DFT results

An ordered monolayer of the thiol C10H5F17S (R-SH → RS* + ½ H2, R = 1H,1H,2H,2H-perfluorodecyl) on bare Mo(110) (3.58 molecules per nm², 1 per cell) was studied in rev-vdW-DF2 (remark: this kind of calculation missed its lab check; such tilts were far too large), where its tilt of the tails from the surface normal equals 27 degrees. An ordered monolayer of the thiol C10H5F17S (R-SH → RS* + ½ H2, R = 1H,1H,2H,2H-perfluorodecyl) on (0001) face of bare ruthenium (2.27 molecules per nm², 1 per cell) was studied in rev-vdW-DF2 (remark: this kind of calculation missed its lab check; such tilts were far too large), where its tilt of the tails from the surface normal equals 56 degrees. An ordered monolayer of the thiol C12H23F3S (R-SH → RS* + ½ H2, R = 12,12,12-trifluorododecyl) on bare Co(0001) (3.17 molecules per nm², 1 per cell) was studied in rev-vdW-DF2 (remark: this kind of calculation missed its lab check; such tilts were far too large), where its tilt of the tails from the surface normal equals 57 degrees. Within rev-vdW-DF2, an ordered monolayer of the carboxylic acid C13H26O2 (R-COOH → RCOO* + H*, R = dodecyl, H* on a surface anion) on unfunctionalized Cu2O(111) (3.23 molecules per nm², 1 per cell) (remark: this kind of calculation missed its lab check; such tilts were far too large; a non-stoichiometric surface may be more stable; protons moved, so the layer isn't quite the equation's product; includes a rearrangement of the surface) is found to have a tilt of the tails from the surface normal of 52 degrees.